Simulation summary

Within rSCAN, InGa₇Se₇S (space group P3m1) is found to have a calculated smallest direct gap of 1.327 eV.

Cd₂Pb₃SnS₆ (space group P3m1) was studied in MS1, where its calculated smallest direct gap equals 0.751 eV.